Calculated properties

At the r2SCAN, from the optical spectrum level, Ti8C3N4 in R-3m, #166 shows a plasma energy of the free electrons of 3.80 eV.

According to r2SCAN+rVV10, from the optical spectrum, LiSc4O5 in I4/m, #87 has a plasma energy of the free electrons of 5.25 eV.